r2SCAN run on Sc6MnSb2 (P-62m) finished: shear modulus = 42.5 GPa, Young's modulus = 105 GPa, Poisson ratio = 0.24, density = 4.59 g/cm³, hydrostatic bulk modulus = 66.6 GPa, universal anisotropy index = 0.46